Ga2In4SSe5, free-standing 2D crystal by PBEsol (remark: doubtful) → orientationally averaged effective hole mass (harmonic average) 2.670 m_e
CoCuAl (space group Pm), at 2.5 GPa by PBE → electronic density of states near the Fermi level (within about 0.4 eV) 0.819 states/eV per atom, spin polarization ratio near the Fermi energy -39.45 %, max. atomic spin moment m_s 0.999 Bohr magnetons